Computed values

r²SCAN run on AsCaO₆Sb in P3̄1m, no. 162 finished: E_f = -2.0 eV per atom